## rhombohedral Pb$_2$GeSi (R3m, rhombohedral)
PET-MAD-S 1.6 (machine-learned potential) results
K$_0$: 45 GPa

## tetragonal LaSrO$_2$Br (I4mm, tetragonal)
r2SCAN results
K$_0$: 38 GPa

## Mg2ZnAl (Amm2)
PET-OMat-S (machine-learned potential) results
K$_0$: 49 GPa

## Fe2Mn (C2/m)
PET-OMat-S (machine-learned potential) results
K$_0$: 145 GPa

## rhombohedral MgSn$_2$Sb$_2$ (R$\bar{3}$m, rhombohedral), constrained to the MgSn$_2$As$_2$ lattice
PBEsol results
K$_0$: 95 GPa

## monoclinic CaScAuSe$_3$ (P2$_1$/m, monoclinic)
PET-OMAD-S (machine-learned potential) results
K$_0$: 53 GPa

## hexagonal Hf$_5$Ga$_4$ (P6$_3$/mcm, hexagonal), constrained to the Hf$_5$Al$_4$ lattice
MACE-MPA-0 (machine-learned potential) results
K$_0$: 99 GPa

## tetragonal BeMnO$_2$ (I$\bar{4}$2d, tetragonal)
r2SCAN results
remark: not the ground state
K$_0$: 165 GPa

## orthorhombic Ca$_2$TiSe$_4$ (Cmmm, orthorhombic)
SevenNet-l3i5 (machine-learned potential) results
K$_0$: 38 GPa

## monoclinic InAlCl$_6$ (C2, monoclinic)
rev-vdW-DF2 results
K$_0$: 19 GPa

## rhombohedral Cd$_5$Zn$_2$S$_6$Se (R3m, rhombohedral)
PET-OMAD-S (machine-learned potential) results
K$_0$: 62 GPa

## monoclinic Hg$_3$Zn$_3$Se$_4$Te$_2$ (Cm, monoclinic)
Stillinger-Weber (force field) results
K$_0$: 58 GPa

## cubic HfSb (P2$_1$3, cubic)
HSE06 results
K$_0$: 120 GPa

## monoclinic Nb$_8$Co$_4$SnSb$_3$ (Cm, monoclinic)
PET-OMat-S (machine-learned potential) results
K$_0$: 148 GPa

## trigonal Y$_3$TiSn$_2$N$_2$ (P3m1, trigonal)
PBEsol results
K$_0$: 110 GPa

## cubic NaPrRuH$_6$ (F$\bar{4}$3m, cubic)
SevenNet-0 (machine-learned potential) results
K$_0$: 55 GPa